Computed values

AMSET (on r²SCAN's bands) run on ScIn3Se6 (R3) finished: mobility of electrons in the cell = 354.4 cm²/(V s), mobility of holes in the cell = 16.5 cm²/(V s)
r2SCAN run on Ge3Si3V10 (No. 42) finished: density = 6.31 g/cm³, energy above competing phases = 37 meV/atom, cohesive energy = 5.02 eV/atom, states at Fermi level = 0.39 per eV per atom
r2SCAN run on Au4Ta (No. 139) finished: formation energy = -0.06 eV/atom
HSE06 run on BiGaS3 (No. 11) finished: theoretical band gap = 2.11 eV
r²SCAN+rVV10 run on CuHgTe2 (001) (No. 122) finished: work function = 5.10 eV
r²SCAN+U run on F6InMo (No. 148) (remark: the magnetic order is undecided) finished: largest atomic moment = 1.77 μB, magnetisation = 0.30 T, lead of parallel spins over the best other order = 0.0 meV per magnetic atom
r2SCAN run on ScSe5 (Cmcm) finished: theoretical band gap = 0.00 eV
r2SCAN run on Mn2RuAl3 (Pmma) finished: shear modulus = 92 GPa, Young's modulus = 218 GPa
HSE06 run on chalcopyrite CdP2Sn finished: bulk modulus in HSE06 = 65.5 GPa, shear modulus in HSE06 = 33 GPa, Young's modulus in HSE06 = 84 GPa
r²SCAN+rVV10 run on Mg5SSe4 (No. 166) finished: magnetic moment = 0.00 μB/atom
r2SCAN run on CoFe7 (310) (No. 229) finished: surface energy = 2.59 J/m2
r²SCAN+rVV10 run on As (No. 217) finished: formation energy = 0.20 eV/atom [experiment: As (yellow): formation enthalpy = 14.6 kJ/mol (relative to gray arsenic)]